| Compound | System | Functional | Remark | Vertical emission energy if radiative (hole capture at charge -1) [eV] | Vertical photoionization energy (hole release from charge 0) [eV] |
|---|---|---|---|---|---|
| monoclinic HfO2 | Zr-H pair (Zr(Hf)–H(i)), N↑ − N↓ equivalent to 1 μB at q = 0 and 0 μB at q = -1, higher-lying local minimum at q = 0 | DD-r²SCAN | one charge is never the lowest (negative U); the host also self-traps holes; such values missed their lab check | 1.38 | 5.23 |